PBEsol gives Eu substituting for K in KNbO3 (space group P4mm) (16.7% Eu) a lattice parameter a of 3.988 Å, a c-axis length of 3.989 Å, an average nearest-neighbor distance at the 12-coordinate dopant site of 2.759 Å and a ΔV/V (per-atom volumes) of -0.982 %.

r²SCAN predicts that Ca replacing Ag ($\mathrm{Ca_{Ag}}$) in tetragonal AGS (substitution level 1/8) has a lattice parameter a of 5.815 Å, a c-axis length of 10.50 Å, an average nearest-neighbor distance at the 4-coordinate dopant site of 2.706 Å and a ΔV/V (per-atom volumes) of 3.243 %.

r²SCAN gives Bi replacing Sb ($\mathrm{Bi_{Sb}}$) (next to 3 Ca, 1 Hf and 2 Zr) in ordered CaHf$_{0.5}$Zr$_{0.5}$Sb$_{2}$ (space group P2/m) (substitution level 1/16) a lattice parameter a of 7.313 Å, a unit-cell edge length b of 4.222 Å, a c-axis length of 7.713 Å, an average nearest-neighbor distance at the 6-coordinate dopant site of 3.085 Å and a ΔV/V (per-atom volumes) of 0.352 %.

r²SCAN predicts that As2 B4 P1 Sb1 (space group R3m) has a lattice parameter a of 3.426 Å and a c-axis length of 33.65 Å.

r²SCAN gives Mn substituting for Cu (3-fold site) in Ca2LaCu4Si4 (space group C2/m) (1 in 12) a lattice parameter a of 5.919 Å, a unit-cell edge length b of 23.52 Å, a c-axis length of 4.152 Å, an average nearest-neighbor distance at the 3-coordinate dopant site of 2.426 Å and a ΔV/V (per-atom volumes) of 0.960 %.

r²SCAN predicts that LaZnNiGe2 (space group I-4m2) has a lattice parameter a of 4.186 Å, a c-axis length of 10.37 Å, a mass density of 7.459 g/cm³, a mean NN distance of 2.617 Å and a minimum nearest-neighbour distance of 2.464 Å.

r²SCAN gives C3 Mo1 Y3 (space group Cmcm) a lattice parameter a of 8.824 Å, a unit-cell edge length b of 10.57 Å and a c-axis length of 5.156 Å.

r²SCAN predicts that Ga4N3P (space group Pm) has a lattice parameter a of 5.488 Å, a unit-cell edge length b of 3.344 Å and a c-axis length of 5.836 Å.